At the r2SCAN with a full core hole level, an O atom (of a hydroxyl; neighbours In at 2.14 Å (which has 6 O), In at 2.17 Å (6 O), In at 2.20 Å (5 O); H at 1.044 Å; 1.04 Å from the defect) at interstitial H (charge +1; as a hydroxyl; nearest metals In at 2.5 Å, In at 2.6 Å, In at 2.7 Å, In at 2.7 Å and In at 2.7 Å) in In2O3 in the amorphous phase (1 eV smearing, energy calibration from the experimental ZnO peak position) (remark: not checked against measurements; a learned potential made the glass) shows an O K-edge XANES peak height (absolute cross section, peak 1 of 2) of 0.69 Mb and a peak absorption cross section at the oxygen K edge (2nd peak out of 2) of 1.56 Mb.

At the r2SCAN with a full core hole level, an O atom (of a hydroxyl; neighbours In at 2.23 Å (which has 5 O), In at 2.28 Å (6 O), In at 2.52 Å (6 O); H at 0.974 Å; 0.97 Å from the defect) at interstitial H (charge +1; as a hydroxyl; nearest metals In at 2.4 Å, In at 2.6 Å, Ga at 2.9 Å, In at 3.0 Å and Ga at 3.1 Å) in InGaZnO4 in the amorphous phase (1 eV smearing, energy calibration from the experimental ZnO peak position) (remark: not checked against measurements; a learned potential made the glass) shows an O K-edge XANES peak height (absolute cross section, peak 1 of 2) of 1.75 Mb and a peak absorption cross section at the oxygen K edge (2nd peak out of 2) of 0.82 Mb.